{"compound": "SiGe", "space_group": "Cm", "system": "neutral Ge antisite on the Si site (next to 3 Ge and 1 Si), 36-atom supercell, Ge-rich conditions", "method": "DFT (PBEsol)", "E_f [eV]": 0.02}
{"compound": "HfTaNb2N4", "space_group": "P3m1", "system": "(11-20) surface, 6.0 Å film", "method": "DFT (PBEsol)", "vacuum work function [eV]": 3.57}
{"compound": "WTiSi2", "space_group": "P-6m2", "system": "Ga substituting for Si, 25% Ga", "method": "DFT (PBEsol)", "DOS within ~0.4 eV of EF [states/eV per atom]": 0.566}
{"compound": "Hf2S3Se", "space_group": "P3m1", "system": "neutral vacant Se site, 24 atoms per supercell, pure elements as reference", "method": "MACE-MPA-0 (machine-learned potential)", "remark": "doubtful: it includes the strain energy of another functional's geometry", "E_f [eV]": 2.07}
{"compound": "Be3CdS3Se", "space_group": "R3m", "method": "DFT (r2SCAN)", "V/N [Å3/atom]": 17.5}
{"compound": "tantalum(V) oxide(010)", "space_group": "Cmmm", "system": "film thickness 6.5 Å", "method": "DFT (PBEsol)", "ionization potential (IP) [eV]": 5.65}
{"compound": "Al2GeSiO7", "space_group": "Cm", "method": "DFT (r2SCAN)", "a [Å]": 6.348, "cell parameter along the b axis [Å]": 7.811, "unit-cell edge length c [Å]": 4.915, "theoretical density [g/cm³]": 3.861, "⟨dNN⟩ [Å]": 1.696, "lattice angle β of the conventional cell [degrees]": 109.8}
{"compound": "TaNbSi2C4", "space_group": "P3m1", "system": "neutral C vacancy (next to 3 Si and 1 Ta), 32-atom cell", "method": "DFT (r2SCAN)", "DOS within ~0.4 eV of EF [states/eV per atom]": 0.411}